Computed values

- otherwise H-passivated Ge(110) surface, reaction Ge2H6(g) → GeH3* + GeH3* (dissociative adsorption) at two bonded surface atoms (bare Ge and bare Ge), 1.36 nm² cell: r2SCAN+rVV10 (remark: not checked against measurements) adsorption energy before reaction (negative if bound) -0.45 eV, reaction energy relative to the separated reactants, product at the best site found -2.01 eV
- unpassivated, adsorbate-free Si(001) surface, 2×1, reaction Si3H8(g) → SiH(SiH3)2* + H* (dissociative adsorption) at neighbouring atoms of two dimers in one row (bare Ge and bare Ge), 2.36 nm² cell: HSE06-D3(BJ)//r2SCAN+rVV10 (remark: not checked against measurements) adsorption energy before reaction (negative if bound) -0.96 eV
- otherwise passivated Si(001)-(2×1):H surface, reaction Al(CH3)3(g) → Al(CH3)2* + CH3* (dissociative adsorption) at the two atoms of one dimer (bare Si and bare Si), 2.36 nm² cell: RPBE//r2SCAN+rVV10 (remark: not checked against measurements) reactant adsorption energy (negative if bound) -0.10 eV, energy change on forming the product from the separated reactants -1.87 eV
- α-cristobalite SiO2(101) slab bearing 4.9 NH2 groups per square nanometer of surface, reaction N-H* + AlMe2(OiPr) → N-AlMe(OiPr)* + CH4 (first ligand exchange), 1.63 nm² cell: rev-vdW-DF2//r2SCAN+rVV10 (remark: not checked against measurements; the surface is metastable, as it has a lower form) adsorption energy before reaction (negative if bound) -1.46 eV, reaction energy with both reactants and products at infinite separation -2.05 eV, reaction energy at the most stable site found, from separated reactants to separated products -2.16 eV, energy change from separated reactants to products still adsorbed on the surface -2.20 eV, ΔE_des of the gaseous product 0.14 eV
- diamond(111), with one H on each top C atom, reaction C-H* + SiMe3(NMe2) → C-SiMe3* + HNMe2 (ligand exchange on a hydrogen-ended surface), 0.88 nm² cell: ωB97M-V//r2SCAN+rVV10 with a CCSD(T) cluster correction (remark: not checked against measurements) adsorption energy before reaction (negative if bound) -0.60 eV, reaction energy with both reactants and products at infinite separation 1.28 eV, energy change from separated reactants to products still adsorbed on the surface 0.86 eV, ΔE_des of the gaseous product 0.42 eV
- beta-Si3N4 (0001) surface, 6.0 NH2/nm² + 6.0 NH/nm², reaction N-Si(SiCl3)Cl2* + NH3 → N-Si(SiCl3)Cl(NH2)* + HCl (co-reactant's ligand exchange; following N-H* + Si2Cl6 → N-Si(SiCl3)Cl2* + HCl; the grafted Si is bonded to one NH of the surface; SiCl3 = trichlorosilyl), 1.50 nm² cell: r2SCAN+rVV10 (remark: not checked against measurements) adsorption energy before reaction (negative if bound) -0.59 eV, reaction energy with both reactants and products at infinite separation 0.40 eV, reaction energy at the most stable site found, from separated reactants to separated products 0.25 eV, energy change from separated reactants to products still adsorbed on the surface 0.00 eV, ΔE_des of the gaseous product 0.40 eV
- bare a-HfO2, etch step COF2(g) → COF (on 1 Hf and 1 O) + F (on 2 Hf) (COF2 breaking its C-F bond), 1.19 nm² cell: RPBE//r2SCAN+rVV10 (remark: not checked against measurements; one patch of a glass that a learned potential made) adsorption energy before reaction (negative if bound) -0.08 eV, product energy with respect to the separated reactants -1.87 eV
- H/GaN(0001), with the reaction site excluded from the H coverage, reaction AlCl3(g) + NH2* → NH(AlCl2)* + HCl(g) (exchange with a surface group; the two bonds swap partners) at a surface Ga atom, H on three top atoms in four, a neighbouring Ga bears H, 1.05 nm² cell: ωB97M-V//r2SCAN+rVV10 (remark: not checked against measurements; the surface rearranged as it relaxed) adsorption energy before reaction (negative if bound) -2.78 eV, reaction energy with both reactants and products at infinite separation -0.51 eV, energy change from separated reactants to products still adsorbed on the surface -0.75 eV, ΔE_des of the gaseous product 0.25 eV
- otherwise H-passivated 4H-SiC(0001) surface with bilayer-high steps, reaction SiCl2(g) + CH3* → CH2(SiHCl2)* (insertion in a surface bond) at a surface C atom at a step's edge, a neighbouring C bears H, 2.62 nm² cell: RPBE//r2SCAN+rVV10 (remark: not checked against measurements) adsorption energy before reaction (negative if bound) 0.09 eV, E_rxn (product vs. separated reactants) -0.72 eV
- Cl-passivated Si0.75Ge0.25(001)-(2×1) strained to the Si lattice constant (−1.0%), reaction SiCl2(g) + Cl* → SiCl3* (insertion in a surface bond) at a surface Si atom, 2.36 nm² cell: RPBE//r2SCAN+rVV10 (remark: not checked against measurements; one random arrangement of the alloy) adsorption energy before reaction (negative if bound) 0.16 eV, E_rxn (product vs. separated reactants) -0.45 eV
- bare a-Al2O3, ligand transfer O* + SiF4 → O-SiF3* + F*, which hands F to a top Al atom (originally bonded to 3 O), 1.11 nm² cell: HSE06-D3(BJ)//r2SCAN+rVV10 (remark: not checked against measurements; one patch of a glass that a learned potential made) adsorption energy before reaction (negative if bound) -2.08 eV, product energy with respect to the separated reactants -2.13 eV, reaction energy relative to the separated reactants, at the most favorable site found -2.22 eV
- bare Mo(110), reaction BH3 → BH2* + H* (dissociative adsorption), 1.12 nm² cell: r2SCAN+rVV10 (remark: not checked against measurements) adsorption energy before reaction (negative if bound) -3.18 eV, E_rxn (product vs. separated reactants) -3.17 eV, reaction energy relative to the separated reactants, product at the best site found -3.49 eV
- InAs(110) clean surface, reaction Ga(CH3)3(g) → Ga(CH3)2* + CH3* (dissociative adsorption; Ga(CH3)2 goes to the As atom and CH3 to the In atom) at two bonded surface atoms (bare In and bare As), 1.57 nm² cell: r2SCAN+rVV10 (remark: not checked against measurements) adsorption energy before reaction (negative if bound) -1.06 eV, E_rxn (product vs. separated reactants) -1.14 eV
- LaF3(0001) slab, ligand transfer F* + Hacac → acac* + HF, which hands acac to a top La atom (originally bonded to 9 F), 1.33 nm² cell: rev-vdW-DF2//r2SCAN+rVV10 (remark: not checked against measurements) adsorption energy before reaction (negative if bound) -1.06 eV, net reaction energy including product desorption, relative to the separated reactants, for the lowest-energy surface form found 0.06 eV
- clean silicon (001) 2×1 surface with one tin atom just beneath the site, reaction SiH3CH3(g) → SiH2CH3* + H* (dissociative adsorption) at the two atoms of one dimer (bare Si and bare Si), 2.36 nm² cell: rev-vdW-DF2//r2SCAN+rVV10 (remark: not checked against measurements) adsorption energy before reaction (negative if bound) -0.55 eV, E_rxn (product vs. separated reactants) -2.09 eV
- AlN(10-10) slab whose top Al atoms each carry one NH2 and whose top N atoms each carry one H, reaction N-AlMe(OiPr)* + NH2 → N-Al(OiPr)(CH2)* + NH3 (hydrogen abstraction by a radical; following N-H* + AlMe2(OiPr) → N-AlMe(OiPr)* + CH4; the grafted Al is bonded to one N and one NH2 of the surface), 0.93 nm² cell: HSE06-D3(BJ)//r2SCAN+rVV10 (remark: not checked against measurements; no other adsorption site was searched) reactant adsorption energy (negative if bound) -0.19 eV